Simulation summary

β-Ga2O3 (C2/m), Pd on Ga's site, charge 0, spin 1/2, on the Ga site with 6 O at a mean 2.00 Å, about C1 symmetry, nucleus: Ga with 6 O at 1.89 to 2.10 Å, 3.08 Å from the atom with the most spin / PBEsol on HSE06 geometries (remark: the isotropic part lacks core polarization) / isotropic hf interaction constant a of ⁶⁹Ga -20.1 MHz / Ga-69 dipolar hyperfine constant A_dip (A∥ = A_iso + 2A_dip) 1.00 MHz
gallium monoarsenide, defect pair of a beryllium-on-gallium substitution and arsenic on the gallium site, charge 0, spin 1/2, about Cs symmetry, nucleus: Ga with 4 As at 2.45 to 2.46 Å, 14.16 Å from the atom with the most spin / DD-PBE0 on HSE06 geometries (remark: the isotropic part lacks core polarization) / isotropic hf interaction constant a of ⁶⁹Ga 36.6 MHz / Ga-69 dipolar hyperfine constant A_dip (A∥ = A_iso + 2A_dip) -0.51 MHz
wurtzite GaN (P63mc), In on Ga's site next to a vacancy of Ga, charge -1, spin 1, about Cs symmetry, nucleus: Ga with 4 N at 1.92 to 1.95 Å, 1.93 Å from the atom with the most spin, mean of 2 alike / r2SCAN on HSE06 geometries (remark: the isotropic part lacks core polarization; in a test radical the isotropic part was over 25% off the all-electron value) / isotropic hf interaction constant a of ⁶⁹Ga -49.3 MHz / Ga-69 dipolar hyperfine constant A_dip (A∥ = A_iso + 2A_dip) 1.64 MHz
gallium monophosphide, defect pair of hydrogen at an interstitial site and a cadmium-on-gallium substitution, charge -1, spin 1/2, about C3v symmetry, nucleus: Ga with 4 P at 2.35 to 2.37 Å and 1 H at 2.57 Å, 2.57 Å from the atom with the most spin, mean of 3 alike / r2SCAN on HSE06 geometries (remark: this charge is never the stable one; the isotropic part lacks core polarization; in a test radical the isotropic part was over 25% off the all-electron value) / isotropic hf interaction constant a of ⁶⁹Ga 465 MHz / Ga-69 dipolar hyperfine constant A_dip (A∥ = A_iso + 2A_dip) 9.81 MHz
elemental silicon, defect pair of substitutional platinum and substitutional gallium, charge 0, spin 1/2, about Cs symmetry, nucleus: Ga with 3 Si at 2.39 to 2.41 Å and 1 Pt at 2.50 Å, part of the defect, 2.5 Å from the atom with the most spin / HSE06 hybrid DFT (remark: the isotropic part lacks core polarization) / isotropic hf interaction constant a of ⁶⁹Ga -42.8 MHz / Ga-69 dipolar hyperfine constant A_dip (A∥ = A_iso + 2A_dip) 3.33 MHz
indium gallium zinc oxide (P2/m, no. 10), defect pair of zinc on the gallium site and a tungsten-on-indium substitution, Ga and Zn ordered in rows, charge 0, spin 1, on the In site with 6 O at a mean 2.19 Å, about Cs symmetry, nucleus: Ga with 5 O at 1.86 to 2.16 Å, 3.6 Å from the atom with the most spin / DD-PBE0 on HSE06 geometries (remark: sensitive to the k-mesh; rough, as it's sensitive to the k-mesh; the isotropic part lacks core polarization) / isotropic hf interaction constant a of ⁶⁹Ga 12.3 MHz / Ga-69 dipolar hyperfine constant A_dip (A∥ = A_iso + 2A_dip) 0.64 MHz
monoclinic zirconium(IV) oxide (P21/c, no. 14), defect pair of a silicon-on-zirconium substitution and a gallium-on-zirconium substitution, charge 0, spin 1/2, about C1 symmetry, nucleus: Ga with 6 O at 1.92 to 2.10 Å, part of the defect, 4.93 Å from the atom with the most spin / r2SCAN on HSE06 geometries (remark: a lower, rearranged state exists; the isotropic part lacks core polarization; in a test radical the isotropic part was over 25% off the all-electron value) / isotropic hf interaction constant a of ⁶⁹Ga 0.85 MHz / Ga-69 dipolar hyperfine constant A_dip (A∥ = A_iso + 2A_dip) 0.24 MHz
θ-aluminum(III) oxide (C2/m, no. 12), defect pair of a nitrogen-on-oxygen substitution and a gallium-on-aluminum substitution, charge 0, spin 1/2, on the Al site with 4 O at a mean 1.77 Å and the O site with 3 Al at a mean 1.79 Å, about C1 symmetry, nucleus: Ga with 3 O at 1.82 to 1.86 Å and 1 N at 1.85 Å, part of the defect, 1.85 Å from the atom with the most spin / DD-PBE0 on HSE06 geometries (remark: the isotropic part lacks core polarization) / isotropic hf interaction constant a of ⁶⁹Ga -135 MHz / Ga-69 dipolar hyperfine constant A_dip (A∥ = A_iso + 2A_dip) 3.59 MHz